Relaxed structures from a DFT study of an O vacancy near the interface of Al2O3/SiO2 on Si(001)

They can include metastable forms and reference structures, such as a clean host or a free molecule. Learned potentials proposed many of the starting structures, and made any amorphous part.

A periodic cell (Al42H4O118Si118, charge +1, net moment 1 μB), relaxed in r2SCAN:
282
Lattice="10.8885 0 0 0 10.8885 0 -0.3053 0.1939 35.7492" pbc="T T T"
Si 9.813 4.488 0.328
Si 1.121 6.751 0.386
Si 6.97 7.133 0.42
Si 9.146 9.366 0.396
Si 4.283 10.081 0.489
Si 6.591 1.269 0.564
Si 1.962 1.923 0.589
Si 3.582 3.67 0.633
Si 0.031 2.835 1.6
Si 5.368 8.318 1.648
Si 2.675 5.548 1.693
Si 8.173 5.553 1.68
Si 10.833 8.31 1.691
Si 8.126 0.048 1.8
Si 5.392 2.803 1.843
Si 2.802 0.232 1.961
Si 9.554 1.477 3.005
Si 4.057 6.918 3.022
Si 1.294 4.217 3.091
Si 6.808 4.212 3.062
Si 9.511 6.919 3.094
Si 6.729 9.607 3.133
Si 1.331 9.658 3.068
Si 4.137 1.512 3.339
Si -0.018 0.133 4.425
Si 8.18 2.823 4.391
Si 5.434 5.579 4.409
Si 2.696 8.266 4.408
Si 8.128 8.259 4.449
Si 2.672 2.894 4.505
Si 10.841 5.549 4.468
Si 5.463 0.071 4.57
Si 1.331 1.479 5.816
Si 6.855 1.471 5.814
Si 4.074 4.236 5.811
Si 9.496 4.169 5.817
Si 1.349 6.906 5.788
Si 6.78 6.906 5.811
Si 4.049 9.597 5.837
Si 9.505 9.645 5.778
Si 5.449 2.832 7.122
Si -0.016 8.274 7.125
Si 2.692 0.104 7.155
Si 8.178 0.102 7.179
Si -0.018 2.823 7.187
Si 8.137 5.543 7.159
Si 2.708 5.57 7.175
Si 5.425 8.247 7.189
Si 9.534 1.442 8.543
Si 4.089 1.464 8.48
Si 1.358 4.192 8.538
Si 6.77 4.192 8.506
Si 9.525 6.908 8.498
Si 1.345 9.612 8.5
Si 6.807 9.618 8.529
Si 4.054 6.907 8.551
Si 8.156 2.842 9.825
Si 5.4 0.072 9.853
Si 2.761 2.826 9.864
Si 5.398 5.525 9.884
Si -0.005 5.574 9.887
Si 2.688 8.269 9.89
Si 8.187 8.256 9.887
Si 0.005 10.938 9.876
Si 6.775 1.476 11.119
Si 1.421 1.401 11.158
Si 9.509 4.191 11.199
Si 6.781 6.884 11.196
Si 4.054 4.202 11.301
Si 1.349 6.929 11.293
Si 4.05 9.598 11.259
Si 9.586 9.566 11.285
Si 8.164 0.144 12.418
Si 0.078 2.802 12.416
Si 5.471 2.794 12.55
Si 8.109 5.53 12.564
Si 5.424 8.207 12.58
Si 2.691 10.951 12.629
Si 2.673 5.577 12.691
Si 0.041 8.223 12.779
Si 9.576 1.484 13.702
Si 6.818 9.688 13.744
Si 4.085 1.462 13.883
Si 1.238 4.139 13.943
Si 6.827 4.111 13.956
Si 9.456 6.769 14.031
Si 4.122 6.881 14.088
Si 1.43 9.653 14.191
Si 8.621 3.093 15.091
Si 8.333 8.557 15.073
Si 5.371 10.866 15.129
Si 2.876 3.001 15.162
Si 10.287 4.898 15.24
Si 10.534 10.859 15.213
Si 5.207 5.145 15.301
O 9.545 9.581 15.403
Si 3.177 8.574 15.453
O 3.977 4.12 15.6
O 4.35 9.682 15.614
H 6.016 0.574 16.327
O 8.241 2.23 16.46
O 2.295 2.403 16.57
H 10.682 5.206 16.643
O 7.637 8.374 16.555
O 10.432 0.702 16.682
O 5.78 5.417 16.798
O 2.951 8.171 17.052
Si 9.169 1.359 17.479
O 7.874 6.261 18.024
Si 8.057 7.846 17.994
Si 2.573 2.402 18.147
Si 6.493 5.431 18.226
O 3.882 10.406 18.233
O 8.325 0.298 18.346
Si 3.274 8.921 18.445
O 4.151 2.027 18.5
O 9.804 2.472 18.471
O 9.559 8.1 18.551
O 1.633 1.302 18.861
O 2.304 3.848 18.857
O 6.926 4.017 18.885
O 7.057 8.654 19.116
O 1.843 9.104 19.217
Si 4.352 0.632 19.286
O 5.652 6.144 19.366
O 4.182 8.281 19.586
Al 7.595 10.363 19.664
O 5.856 0.259 19.874
Si 9.92 2.719 20.032
Al 5.736 7.71 20.023
Si 9.671 8.016 20.176
O 0.066 3.915 20.272
Si 1.68 4.043 20.342
Si 7.036 3.805 20.483
Al 1.534 1.048 20.554
O 9.134 9.526 20.586
O 3.513 0.74 20.724
O 8.496 3.08 20.703
O 10.528 1.331 20.773
O 8.963 6.744 20.777
O 0.245 7.941 20.823
Si 1.535 8.846 20.75
O 5.86 2.832 20.966
O 2.069 5.444 20.952
O 2.123 2.677 21.246
O 7.811 0.465 21.297
Al 6.27 1.218 21.386
O 7.14 5.048 21.548
O 1.41 10.327 21.501
Al 9.501 10.956 21.593
O 6.14 7.876 21.722
O 2.477 8.201 21.925
Al 8.805 5.582 22.05
Al 2.828 6.448 22.096
Al 3.592 1.95 22.182
O 4.443 5.903 22.376
O 5.197 1.211 22.77
O 9.851 4.492 22.831
Al 6.221 6.044 22.874
Al 2.418 9.865 23.046
Al 5.677 8.675 23.169
O 10.109 10.8 23.163
O 2.755 0.771 23.421
O 8.097 6.477 23.415
O 4.137 9.511 23.378
O 3.354 3.184 23.497
Al 3.95 4.832 23.842
O 2.402 5.904 23.752
O 5.758 4.644 23.926
O 6.439 10.072 24.033
O 0.587 2.396 24.147
Al 4.865 10.998 24.085
O 5.876 7.334 24.238
Al 10.21 3.682 24.268
Al 10.31 1.067 24.396
O -0.035 7.516 24.391
Al 2.274 2.166 24.489
Al 9.091 7.292 24.561
O 1.815 9.332 24.661
O 9.078 2.253 24.779
Al 1.141 6.285 24.857
O 8.941 9.013 24.884
Al -0.029 9.187 25.205
O 0.126 4.889 25.304
Al 7.457 9.726 25.417
Al 5.82 4.206 25.607
O 7.576 3.925 25.698
O 4.025 4.609 25.682
O 4.221 10.844 25.744
O -0.017 10.94 25.66
Al 3.22 9.29 25.797
Al 7.641 2.173 25.933
O 5.743 2.286 25.934
Al 5.606 7.26 25.963
O 3.939 7.708 26.078
O 2.649 2.057 26.209
O 7.795 0.319 26.272
O 8.963 6.759 26.256
Al 8.079 5.29 26.625
O 6.351 5.793 26.602
O 1.581 6.485 26.585
O 6.51 8.72 26.575
Al 4.315 1.593 26.799
O -0.158 8.94 27.028
Al 0.282 5.233 27.118
O 9.49 4.454 27.303
Al 3.315 4.554 27.269
Al 0.089 10.874 27.408
O -0.122 1.936 27.529
O 2.597 9.076 27.465
O 1.596 4.105 27.607
Al 2.765 7.287 27.709
Al 9.653 7.697 27.713
O 8.002 2.225 27.782
Al 1.601 2.315 27.865
Al 8.093 0.518 28.016
O 4.074 3.099 28.018
O 1.669 0.5 28.069
O 3.955 5.954 28.117
Al 9.527 2.97 28.156
O 4.368 0.459 28.392
Al 6.694 8.815 28.358
O 10.541 6.322 28.454
O 8.244 8.164 28.593
Al 2.895 10.337 28.57
O 9.597 10.669 28.568
O 6.759 10.68 28.853
O 5.093 8.491 29.031
O 2.435 7.149 29.547
Si 5.484 0.528 29.676
O 9.869 3.493 29.737
O 2.181 2.624 29.802
Al 3.97 3.093 29.797
Al 4.354 6.404 29.87
Al 10.163 5.37 29.978
O 5.318 2.021 30.198
O 6.097 6.078 30.151
O 3.036 9.739 30.204
Si 9.847 10.708 30.247
O 0.532 10.774 30.44
Si 4.515 8.977 30.513
O 8.906 1.067 30.552
O 3.926 4.733 30.589
O 0.895 4.868 30.606
O 8.536 5.274 30.562
O 10.492 6.995 30.936
O 5.338 10.333 30.878
Al 1.45 6.865 31.007
O 9.314 9.417 30.997
Si 1.332 3.338 31.099
Si 7.322 6.084 31.137
Al 9.433 2.58 31.215
O 4.397 7.641 31.31
Al 1.788 10.146 31.428
O 7.874 7.507 31.682
Si 9.413 7.984 31.707
O 0.172 2.517 31.801
O 1.395 8.519 32.069
O 2.531 3.478 32.221
Si 3.285 4.902 32.15
O 2.34 6.143 32.305
O 8.222 2.944 32.396
O 2.522 0.297 32.564
O 7.095 5.335 32.707
O 4.51 5.061 33.156
O 9.983 8.094 33.224
Si 7.864 3.933 33.544
Si 0.628 8.52 33.56
Si 5.861 5.315 33.902
O 0.664 10.08 33.973
Si 2.026 11.002 34.078
O 6.498 3.916 34.456
O 9.064 4.247 34.536
O 1.288 7.591 34.689
O 1.631 1.495 34.801
O 5.947 6.581 34.851
O 3.084 10.058 34.883
H 9.33 10.249 34.936
H 3.635 4.09 34.967
O 7.753 8.418 35.613
O 5.178 0.385 35.73
O -0.277 5.814 35.706

A periodic cell (Al42H4O118Si118), relaxed in r2SCAN:
282
Lattice="10.8885 0 0 0 10.8885 0 -0.3053 0.1939 35.7492" pbc="T T T"
Si 7.152 7.018 0.054
Si 6.772 1.299 0.247
Si 1.071 6.545 0.229
Si 9.264 9.362 0.314
Si 4.458 10.068 0.375
Si 3.658 3.58 0.493
Si 9.83 4.295 0.515
Si 2.038 1.83 0.571
Si 5.524 8.211 1.399
Si 2.726 5.458 1.556
Si 8.233 5.567 1.636
Si 0.039 8.226 1.568
Si 8.201 0.064 1.658
Si 0.194 2.758 1.717
Si 5.531 2.759 1.661
Si 2.974 0.169 1.904
Si 4.147 6.877 2.837
Si 9.629 1.403 2.981
Si 6.871 4.184 2.97
Si 9.592 6.915 3.029
Si 1.446 9.588 2.954
Si 6.829 9.554 2.961
Si 1.449 4.183 3.095
Si 4.295 1.498 3.234
Si 8.256 2.796 4.321
Si 5.493 5.551 4.305
Si 2.81 8.209 4.296
Si 0.087 0.052 4.353
Si 0.046 5.528 4.402
Si 8.222 8.266 4.365
Si 2.836 2.857 4.461
Si 5.576 10.9 4.455
Si 1.439 1.435 5.729
Si 6.944 1.424 5.739
Si 9.584 4.143 5.745
Si 1.452 6.88 5.717
Si 6.86 6.888 5.707
Si 4.145 9.561 5.739
Si 9.604 9.609 5.734
Si 4.187 4.219 5.775
Si 2.79 0.064 7.085
Si 8.275 0.081 7.125
Si 0.081 2.79 7.109
Si 5.553 2.795 7.072
Si 2.796 5.545 7.124
Si 8.218 5.525 7.082
Si 0.084 8.237 7.075
Si 5.514 8.222 7.115
Si 4.172 1.437 8.428
Si 9.607 6.879 8.447
Si 9.626 1.426 8.49
Si 1.439 4.168 8.485
Si 6.868 4.168 8.454
Si 4.144 6.889 8.498
Si 1.438 9.587 8.45
Si 6.891 9.598 8.472
Si 5.487 0.054 9.815
Si 2.843 2.807 9.817
Si 8.249 2.825 9.79
Si 0.072 5.546 9.849
Si 5.486 5.501 9.836
Si 8.266 8.234 9.84
Si 0.092 10.919 9.827
Si 2.779 8.248 9.852
Si 1.496 1.391 11.118
Si 6.854 1.468 11.096
Si 9.586 4.173 11.181
Si 6.857 6.866 11.164
Si 4.134 9.581 11.231
Si 9.659 9.555 11.241
Si 4.137 4.184 11.264
Si 1.43 6.911 11.259
Si 8.238 0.125 12.398
Si 0.151 2.778 12.4
Si 5.55 2.792 12.543
Si 8.179 5.518 12.549
Si 5.499 8.183 12.565
Si 2.769 10.95 12.59
Si 2.755 5.557 12.666
Si 0.114 8.218 12.739
Si 9.632 1.479 13.697
Si 6.897 9.663 13.734
Si 4.154 1.452 13.871
Si 1.318 4.117 13.923
Si 6.888 4.124 13.974
Si 9.533 6.765 14.006
Si 4.182 6.87 14.09
Si 1.484 9.676 14.147
Si 8.687 3.096 15.092
Si 8.416 8.542 15.08
Si 5.437 10.844 15.111
Si 2.939 2.98 15.174
Si 10.368 4.892 15.212
Si 10.588 10.871 15.224
Si 5.263 5.148 15.357
Si 3.207 8.593 15.413
O 9.632 9.566 15.394
O 4.043 4.099 15.606
O 4.415 9.662 15.606
H 6.082 0.556 16.306
O 8.31 2.255 16.474
O 2.343 2.394 16.581
H -0.122 5.206 16.614
O 7.735 8.358 16.565
O 10.463 0.704 16.698
O 5.779 5.414 16.88
O 2.881 8.233 16.997
Si 9.208 1.369 17.513
Si 8.095 7.849 18.031
O 7.892 6.265 18.058
Si 2.574 2.405 18.172
O 3.84 10.437 18.23
Si 6.508 5.455 18.312
O 8.345 0.31 18.363
Si 3.233 8.943 18.407
O 9.83 2.471 18.526
O 4.145 2.039 18.559
O 9.585 8.082 18.625
O 1.621 1.314 18.884
O 2.295 3.858 18.858
O 6.923 4.04 18.982
O 7.086 8.688 19.111
O 1.83 9.093 19.236
Si 4.331 0.625 19.318
O 5.719 6.195 19.47
O 4.179 8.252 19.465
Al 7.611 10.383 19.695
O 5.839 0.261 19.892
Al 5.725 7.805 20.037
Si 9.946 2.742 20.089
O 0.096 3.942 20.313
Si 9.683 8.03 20.255
Si 1.714 4.055 20.365
Al 1.53 1.036 20.581
Si 7.055 3.814 20.58
O 9.18 9.557 20.632
O 3.481 0.704 20.753
O 10.54 1.35 20.837
O 8.529 3.113 20.76
Si 1.556 8.805 20.775
O 8.922 6.806 20.896
O 0.272 7.885 20.859
O 2.173 5.438 20.97
O 5.892 2.824 21.059
O 7.805 0.484 21.308
O 2.144 2.681 21.252
Al 6.238 1.186 21.433
O 1.36 10.29 21.511
O 7.149 5.048 21.664
O 6.021 8.207 21.687
Al 9.492 10.983 21.667
O 2.536 8.187 21.936
Al 3.539 1.93 22.247
Al 8.811 5.624 22.157
Al 2.864 6.418 22.188
O 4.489 5.876 22.547
O 5.134 1.151 22.802
O 9.867 4.515 22.899
Al 6.275 5.921 23.102
Al 2.335 9.922 23.081
Al 5.585 8.682 23.251
O 9.995 10.862 23.279
O 2.597 0.819 23.4
O 3.336 3.166 23.564
O 8.073 6.425 23.561
O 4.028 9.532 23.611
O 2.32 5.838 23.788
Al 3.974 4.779 23.957
O 5.84 4.539 24.105
O 6.397 10.042 24.135
Al 4.909 0.136 24.207
O 0.489 2.436 24.274
O 5.858 7.315 24.283
Al 10.106 3.723 24.381
Al 10.176 1.129 24.526
Al 2.196 2.183 24.55
O -0.152 7.508 24.5
O 1.65 9.42 24.643
Al 8.999 7.196 24.818
O 8.95 2.351 24.911
Al 1.024 6.246 24.872
O 8.831 8.942 25.08
Al -0.139 9.238 25.283
O -0.059 4.918 25.449
Al 7.338 9.672 25.581
O 4.047 4.686 25.738
Al 3.157 9.358 25.673
Al 5.883 4.276 25.843
O -0.166 11.025 25.806
O 4.153 10.951 25.794
O 3.794 7.736 25.937
O 5.757 2.338 26.015
Al 5.455 7.246 26.009
Al 7.621 2.21 26.203
O 2.63 2.165 26.259
O 7.598 3.989 26.32
O 7.686 0.299 26.364
O 8.887 6.68 26.517
O 1.51 6.475 26.557
O 6.295 8.693 26.673
O 6.257 5.878 26.76
Al 4.298 1.714 26.863
O -0.155 8.994 27.088
Al 0.249 5.281 27.242
Al 3.261 4.65 27.281
O 2.505 9.159 27.329
Al 7.968 5.379 27.36
O 1.59 4.146 27.63
Al 2.628 7.397 27.574
Al 0.108 10.905 27.55
Al 9.597 7.836 27.781
O 9.629 4.449 27.901
O -0.145 1.98 27.97
O 8.008 2.071 28
Al 1.592 2.352 27.974
O 4.146 3.284 28.036
O 3.847 6.129 28.027
Al 8.01 0.326 28.106
O 1.741 0.524 28.055
O 4.353 0.675 28.436
O 10.6 6.546 28.508
O 8.158 8.485 28.501
Al 6.431 8.614 28.499
Al 3.031 10.325 28.478
Al 9.404 2.866 28.661
O 9.583 10.655 28.653
O 4.675 8.977 28.915
O 6.675 10.696 29.053
O 8.056 5.721 29.334
O 2.287 7.23 29.445
O 5.952 6.995 29.506
Al 9.875 5.32 29.724
Al 4.087 6.654 29.747
Si 5.443 0.657 29.752
O 2.233 2.687 29.781
Al 4.011 3.228 29.804
O 2.824 9.859 30.179
O 5.332 2.166 30.267
O 9.245 3.654 30.255
O 0.743 4.813 30.341
Si 9.794 10.736 30.305
O 4.021 4.949 30.505
Si 7.078 6.36 30.498
Si 4.295 9.192 30.529
O 0.452 10.944 30.495
O 8.88 1.096 30.645
Al 1.196 6.731 30.768
Si 1.323 3.405 31.027
O 10.227 6.742 30.966
O 9.379 9.374 31.015
O 5.118 10.511 30.982
O 4.281 7.785 31.22
O 7.793 7.492 31.407
Al 1.624 10.141 31.415
Al 9.348 2.49 31.602
O 6.578 5.391 31.712
Si 9.312 7.916 31.667
O 0.199 2.578 31.773
O 1.143 8.478 31.923
O 2.581 3.621 32.08
Si 3.304 5.075 32.062
O 2.195 6.182 32.071
O 2.442 0.178 32.593
O 8.315 2.361 32.964
O 4.434 5.34 33.15
O 9.837 7.995 33.203
Si 6.045 5.356 33.28
Si 0.52 8.373 33.463
O 6.454 3.946 33.917
O 0.666 9.877 34.033
Si 1.991 10.85 34.104
Si 7.602 2.856 34.302
O 6.473 6.538 34.326
O 1.199 7.354 34.511
O 1.547 1.334 34.827
H 3.662 3.979 34.813
O 3.134 9.984 34.876
H 9.44 10.289 34.878
O 8.769 3.651 35.107
O 5.307 0.39 35.521
O 7.901 8.42 35.49
O 10.552 5.583 35.589

A periodic cell (Al42H4O118Si118, charge +2), relaxed in r2SCAN:
282
Lattice="10.8885 0 0 0 10.8885 0 -0.3053 0.1939 35.7492" pbc="T T T"
Si 7.136 7.033 0.016
Si 6.779 1.316 0.213
Si 1.075 6.551 0.199
Si 9.261 9.386 0.272
Si 4.451 10.088 0.354
Si 3.665 3.595 0.471
Si 9.824 4.303 0.515
Si 2.035 1.843 0.553
Si 5.524 8.23 1.415
Si 0.037 8.245 1.544
Si 8.205 0.083 1.647
Si 5.533 2.771 1.65
Si 2.729 5.465 1.55
Si 8.218 5.591 1.636
Si 0.202 2.768 1.734
Si 2.962 0.183 1.91
Si 4.145 6.888 2.826
Si 1.441 9.594 2.937
Si 6.839 9.572 2.945
Si 9.628 1.413 2.973
Si 6.869 4.195 2.956
Si 9.593 6.935 3.001
Si 1.458 4.198 3.088
Si 4.3 1.508 3.215
Si 8.256 2.81 4.323
Si 5.49 5.562 4.306
Si 2.809 8.22 4.296
Si 0.091 0.062 4.354
Si 0.048 5.545 4.4
Si 8.224 8.279 4.372
Si 5.585 0.024 4.458
Si 2.837 2.864 4.471
Si 1.441 1.443 5.725
Si 6.945 1.439 5.736
Si 9.587 4.158 5.733
Si 1.451 6.894 5.71
Si 6.86 6.897 5.699
Si 4.149 9.572 5.727
Si 9.606 9.622 5.727
Si 4.189 4.23 5.769
Si 2.796 0.073 7.094
Si 8.276 0.091 7.132
Si 0.082 2.803 7.115
Si 5.556 2.808 7.083
Si 8.222 5.537 7.09
Si 2.795 5.557 7.129
Si 5.515 8.234 7.122
Si 0.086 8.25 7.083
Si 4.176 1.448 8.428
Si 9.609 6.893 8.444
Si 1.442 9.597 8.45
Si 9.629 1.436 8.487
Si 1.442 4.179 8.48
Si 6.87 4.182 8.455
Si 4.146 6.898 8.495
Si 6.894 9.607 8.471
Si 5.495 0.068 9.829
Si 2.845 2.817 9.829
Si 8.251 2.834 9.8
Si 0.096 10.93 9.839
Si 5.49 5.513 9.85
Si 0.077 5.559 9.857
Si 8.266 8.243 9.854
Si 2.781 8.255 9.865
Si 1.498 1.403 11.122
Si 6.86 1.482 11.105
Si 9.586 4.189 11.177
Si 6.86 6.877 11.172
Si 4.138 9.592 11.229
Si 9.665 9.562 11.242
Si 4.14 4.193 11.268
Si 1.434 6.917 11.262
Si 8.244 0.134 12.422
Si 0.153 2.798 12.409
Si 2.774 0.074 12.6
Si 5.555 2.803 12.568
Si 8.184 5.528 12.564
Si 5.498 8.193 12.582
Si 2.76 5.565 12.688
Si 0.118 8.225 12.752
Si 9.636 1.504 13.699
Si 6.892 9.674 13.742
Si 4.16 1.456 13.878
Si 1.317 4.13 13.932
Si 6.899 4.135 13.986
Si 9.545 6.77 14.011
Si 4.185 6.878 14.097
Si 1.486 9.684 14.137
Si 8.698 3.106 15.126
Si 8.417 8.55 15.095
Si 5.44 10.853 15.141
Si 2.935 2.976 15.195
Si 10.379 4.908 15.243
Si 10.592 10.89 15.24
O 9.636 9.585 15.331
Si 5.268 5.153 15.394
Si 3.199 8.601 15.431
O 4.044 4.103 15.571
O 4.41 9.667 15.587
H 6.084 0.559 16.336
O 8.312 2.247 16.477
O 2.337 2.393 16.585
H -0.097 5.238 16.633
O 7.757 8.379 16.57
O 10.455 0.704 16.703
O 5.76 5.396 16.911
O 2.851 8.244 16.99
Si 9.201 1.364 17.543
O 7.894 6.262 18.007
Si 8.102 7.847 18.044
Si 2.576 2.394 18.189
O 3.848 10.418 18.23
Si 6.529 5.449 18.338
O 8.335 0.292 18.355
Si 3.223 8.934 18.418
O 4.149 2.018 18.538
O 9.827 2.47 18.534
O 9.593 8.07 18.627
O 1.62 1.3 18.882
O 2.303 3.852 18.854
O 6.954 4.034 18.987
O 7.087 8.683 19.099
O 1.828 9.085 19.244
Si 4.337 0.612 19.32
O 4.178 8.195 19.422
O 5.762 6.193 19.499
Al 7.613 10.372 19.713
O 5.845 0.253 19.887
Al 5.724 7.813 20.041
Si 9.958 2.739 20.105
O 0.109 3.941 20.303
Si 9.687 8.023 20.265
Si 1.727 4.054 20.369
Al 1.537 1.026 20.588
Si 7.069 3.803 20.594
O 9.182 9.552 20.627
O 3.484 0.695 20.745
O 10.549 1.342 20.834
O 8.54 3.1 20.77
Si 1.558 8.796 20.789
O 8.916 6.797 20.89
O 0.274 7.876 20.87
O 5.898 2.813 21.047
O 2.194 5.436 20.963
O 2.155 2.675 21.243
O 7.812 0.483 21.301
Al 6.242 1.177 21.438
O 1.364 10.282 21.515
O 7.163 5.035 21.675
O 6.014 8.296 21.66
Al 9.496 10.978 21.672
O 2.554 8.181 21.931
Al 8.827 5.618 22.163
Al 2.885 6.412 22.189
Al 3.544 1.927 22.255
O 4.513 5.874 22.545
O 5.136 1.146 22.801
O 9.891 4.507 22.889
Al 6.295 5.897 23.123
Al 2.341 9.924 23.091
Al 5.591 8.689 23.248
O 9.999 10.857 23.279
O 2.596 0.818 23.394
O 3.339 3.163 23.564
O 8.089 6.408 23.572
O 4.033 9.532 23.629
O 2.337 5.831 23.785
Al 3.983 4.772 23.958
O 5.847 4.519 24.11
O 6.41 10.043 24.132
Al 4.928 0.139 24.218
O 0.495 2.426 24.274
O 5.876 7.315 24.268
Al 10.119 3.715 24.377
Al 10.181 1.121 24.531
O -0.136 7.499 24.502
Al 2.2 2.178 24.553
O 1.657 9.413 24.646
Al 9.019 7.186 24.827
O 8.957 2.347 24.907
Al 1.039 6.236 24.869
O 8.847 8.93 25.082
Al -0.126 9.226 25.293
O -0.044 4.909 25.447
Al 7.354 9.664 25.573
O 4.055 4.675 25.738
Al 3.173 9.351 25.662
Al 5.887 4.263 25.848
O 4.163 10.949 25.798
O -0.161 11.011 25.807
O 3.81 7.726 25.931
O 5.763 2.324 26.005
Al 5.474 7.244 25.998
Al 7.624 2.198 26.191
O 2.638 2.157 26.262
O 7.602 3.977 26.326
O 7.695 0.291 26.355
O 8.916 6.671 26.529
O 1.521 6.47 26.555
O 6.274 5.876 26.748
O 6.313 8.688 26.67
Al 4.308 1.701 26.86
O -0.146 8.989 27.104
Al 0.267 5.28 27.24
Al 3.273 4.638 27.281
Al 7.973 5.375 27.349
O 2.522 9.15 27.318
O 1.602 4.138 27.638
Al 2.659 7.389 27.551
Al 0.111 10.896 27.552
Al 9.615 7.825 27.799
O -0.135 1.972 27.936
O 9.639 4.456 27.892
O 8.007 2.06 27.996
Al 1.604 2.34 27.959
O 4.161 3.272 28.033
O 3.869 6.116 28.019
Al 8.007 0.317 28.096
O 1.745 0.513 28.059
O 4.362 0.664 28.438
O 10.624 6.534 28.541
O 8.169 8.46 28.516
Al 6.444 8.609 28.495
Al 3.039 10.316 28.468
Al 9.415 2.861 28.606
O 9.578 10.667 28.659
O 4.684 8.956 28.912
O 6.68 10.676 29.049
O 8.061 5.693 29.348
O 2.304 7.213 29.425
O 5.964 6.982 29.509
Al 9.865 5.279 29.714
Al 4.1 6.645 29.735
Si 5.451 0.64 29.752
O 2.248 2.662 29.788
Al 4.025 3.209 29.796
O 9.255 3.595 30.221
O 2.835 9.852 30.173
O 5.342 2.149 30.276
O 0.745 4.77 30.317
Si 9.789 10.704 30.309
O 4.019 4.934 30.504
Si 7.085 6.349 30.497
Si 4.304 9.174 30.523
O 0.445 10.955 30.485
O 8.845 1.01 30.738
Al 1.183 6.644 30.681
Si 1.327 3.371 31.023
O 10.234 6.678 30.995
O 9.433 9.303 30.979
O 5.125 10.493 30.983
O 4.289 7.769 31.22
O 7.804 7.459 31.432
Al 1.625 10.145 31.383
Al 9.352 2.453 31.577
O 6.563 5.381 31.714
Si 9.332 7.871 31.667
O 0.198 2.56 31.782
O 1.15 8.511 31.94
Si 3.283 5.076 32.041
O 2.174 6.184 32.034
O 2.564 3.622 32.096
O 2.396 0.182 32.6
O 8.317 2.429 32.954
O 4.404 5.341 33.153
O 9.845 7.977 33.215
Si 6.012 5.37 33.26
Si 0.527 8.371 33.448
O 6.445 3.994 33.967
O 0.653 9.847 34.112
Si 1.954 10.84 34.1
Si 7.591 2.888 34.279
O 6.436 6.568 34.315
O 1.216 7.339 34.499
O 1.521 1.327 34.84
H 3.671 4.007 34.795
H 9.405 10.316 34.829
O 3.126 10.002 34.879
O 8.75 3.62 35.164
O 5.31 0.4 35.531
O 7.886 8.437 35.502
O 10.546 5.587 35.605
